Simulation summary

According to r²SCAN, ZnMo2O7 (space group R-3) has a calculated band gap of 3.93 eV.